First-principles data

- bare Cu(111), reaction [C6H5S]* + Ru(EtCp)2 → EtCp* + [C6H5S]Ru(EtCp) (Ru(EtCp)2 = bis(ethylcyclopentadienyl)ruthenium) at a full inhibitor layer of benzenethiol (bound by PhSH → C6H5S* + ½ H2; 5.4 per nm²), 1.48 nm² cell, gas at 10 Pa: transition-state theory on optB88-vdW//r²SCAN+rVV10 (remark: not checked against measurements; a surface atom is drawn up, over an unknown barrier; an inhibitor lifts off the surface, over an unknown barrier; an unconfirmed saddle; with estimated vibrations) log10 of net reaction events per site per second at 150 °C, disregarding competing reactions -36.8, log10 of net reaction events per site per second at 250 °C, disregarding competing reactions -29.2, log10 of net reaction events per site per second at 350 °C, disregarding competing reactions -24.0
- β-Si3N4(0001) surface with OH and NH densities of 6.0 and 6.0 nm⁻², respectively, reaction O-H* + Mo(MeCp)(CO)2(NO) → O-Mo(CO)2(NO)* + MeCpH (Mo(MeCp)(CO)2(NO) = dicarbonyl(methylcyclopentadienyl)(nitrosyl)molybdenum), 1.50 nm² surface unit cell, gas-phase pressure of 10 Pa: transition-state theory on HSE06-D3(BJ)//r²SCAN+rVV10 (remark: r2SCAN+rVV10 missed its lab check on sticking probabilities; a higher saddle may lie on the way; an unconfirmed saddle; the slab has a lower form) log10 of net reaction events per site per second at 150 °C, disregarding competing reactions -10.5, log10 of net reaction events per site per second at 250 °C, disregarding competing reactions -8.8, log10 of net reaction events per site per second at 350 °C, disregarding competing reactions -7.7, log10 of net reaction events per site per second at 450 °C, disregarding competing reactions -6.8
- clean (0001) surface of ruthenium, reaction HfCl4 → HfCl3* + Cl* at a full inhibitor layer of benzotriazole (bound by benzotriazole → C6H5N3*; 1.9 per nm²), 1.57 nm² surface unit cell, gas-phase pressure of 10 Pa: transition-state theory on r²SCAN+rVV10 (remark: not checked against measurements; the product can fall back, so it assumes a further step that takes 1 s; with estimated vibrations) log10 of net reaction events per site per second at 150 °C, disregarding competing reactions -2.1, log10 of net reaction events per site per second at 250 °C, disregarding competing reactions -1.6, log10 of net reaction events per site per second at 350 °C, disregarding competing reactions -1.2
- bare Mo(110), reaction [C5H7O2]* + Ru(EtCp)2 → EtCp* + [C5H7O2]Ru(EtCp)* (Ru(EtCp)2 = bis(ethylcyclopentadienyl)ruthenium) at a full inhibitor layer of acetylacetone (enol) (bound by Hacac → C5H7O2* + ½ H2; 3.3 per nm²), less one molecule per cell,, 1.54 nm² cell, gas at 10 Pa: transition-state theory on rev-vdW-DF2//r²SCAN+rVV10 (remark: not checked against measurements; from a constrained structure, not a true saddle; the final products' energy is unknown; the reference layer relaxed to a lower form; with estimated vibrations) log10 of net reaction events per site per second at 150 °C, disregarding competing reactions -50.7, log10 of net reaction events per site per second at 250 °C, disregarding competing reactions -41.4, log10 of net reaction events per site per second at 350 °C, disregarding competing reactions -34.9